First-principles data

Calculations on the Ba-F pair (Ba(Hf)–F(O)) in monoclinic hafnium oxide (charge 0, spin 1/2, on the O site with 3 Hf at a mean 2.08 Å, about C1 symmetry, nucleus: O with 1 O at 2.04 Å and 4 Hf at 2.13 to 2.76 Å, with the most spin) with HSE06 (remark: this charge is never the stable one) yield a ¹⁷O hyperfine coupling (A_xx + A_yy + A_zz)/3 of -84.1 MHz, a uniaxial hyperfine constant b of the oxygen-17 nucleus (A∥ = a + 2b) of -86.5 MHz, a ¹⁷O quadrupolar coupling constant C_Q of -7.51 MHz, a η_Q of 0.11, a Voronoi atomic spin population ρ of 0.525 electrons and a s-orbital spin population in the atom's PAW sphere of 0.014 electrons. With r2SCAN on HSE06 geometries, we obtain for the Ga-Ga pair (Ga(Zr)–Ga(Zr)) in monoclinic zirconia (charge -1, spin 1/2, about C1 symmetry, nucleus: O with 2 Zr at 2.02 to 2.04 Å and 1 Ga at 2.07 Å, 2.56 Å from the atom with the most spin) (remark: this charge is never the stable one; in a test radical the isotropic part was over 25% off the all-electron value) a ¹⁷O hyperfine coupling (A_xx + A_yy + A_zz)/3 of -10.3 MHz and a uniaxial hyperfine constant b of the oxygen-17 nucleus (A∥ = a + 2b) of -9.72 MHz. With HSE06, we obtain for F on O's site next to F on O's site in HfZrO4 (Pc) (polar orthorhombic phase, Hf and Zr in alternate (001) planes, charge +1, spin 1/2, on the O site with 1 Hf and 2 Zr at a mean 2.11 Å and the O site with 2 Hf and 1 Zr at a mean 2.11 Å, about C1 symmetry, nucleus: O with 2 Zr at 2.13 to 2.14 Å and 2 Hf at 2.13 to 2.28 Å, 2.13 Å from the atom with the most spin) (remark: this charge is never the stable one) a ¹⁷O hyperfine coupling (A_xx + A_yy + A_zz)/3 of -1.77 MHz, a uniaxial hyperfine constant b of the oxygen-17 nucleus (A∥ = a + 2b) of -6.18 MHz, a ¹⁷O quadrupolar coupling constant C_Q of 1.10 MHz, a η_Q of 0.68, a Voronoi atomic spin population ρ of 0.067 electrons and a PAW-sphere p spin population of the atom of 0.017 electrons. Calculations on Ga on Al's site next to Mg on Al's site in theta-Al2O3 (C2/m) (charge +1, spin 1, on the Al site with 4 O at a mean 1.77 Å and the Al site with 6 O at a mean 1.93 Å, about C1 symmetry, nucleus: O with 3 Al at 1.77 to 1.87 Å, 5.03 Å from the atom with the most spin) with HSE06 yield a ¹⁷O hyperfine coupling (A_xx + A_yy + A_zz)/3 of -5.35 MHz, a uniaxial hyperfine constant b of the oxygen-17 nucleus (A∥ = a + 2b) of -5.36 MHz, a ¹⁷O quadrupolar coupling constant C_Q of 3.80 MHz, a η_Q of 0.38, a Voronoi atomic spin population ρ of 0.059 electrons and a s-orbital spin population in the atom's PAW sphere of 0.002 electrons. Calculations on the Fe-Ge pair (Fe(Ga)–Ge(Ga)) in beta-gallium oxide (C2/m, monoclinic) (charge +1, spin 5/2, on the Ga site with 4 O at a mean 1.84 Å and the Ga site with 6 O at a mean 2.00 Å, about C1 symmetry, nucleus: O with 2 Ga at 1.84 to 1.93 Å and 1 Fe at 1.95 Å, 1.95 Å from the atom with the most spin) with HSE06 yield a ¹⁷O hyperfine coupling (A_xx + A_yy + A_zz)/3 of -13.1 MHz, a uniaxial hyperfine constant b of the oxygen-17 nucleus (A∥ = a + 2b) of -2.39 MHz, a ¹⁷O quadrupolar coupling constant C_Q of 4.67 MHz, a η_Q of 0.65, a Voronoi atomic spin population ρ of 0.135 electrons and a s-orbital spin population in the atom's PAW sphere of 0.008 electrons. With PBEsol on HSE06 geometries, we obtain for the Ga-Cu pair (Ga(Si)–Cuᵢ) in quartz (silica) (P3₂21, trigonal) (charge +1, spin 1/2, about C1 symmetry, nucleus: O with 2 Si at 1.63 to 1.66 Å and 1 Cu at 2.37 Å, 2.37 Å from the atom with the most spin) a ¹⁷O hyperfine coupling (A_xx + A_yy + A_zz)/3 of -10.9 MHz, a uniaxial hyperfine constant b of the oxygen-17 nucleus (A∥ = a + 2b) of -5.45 MHz, a ¹⁷O quadrupolar coupling constant C_Q of -4.56 MHz and a Voronoi atomic spin population ρ of 0.030 electrons.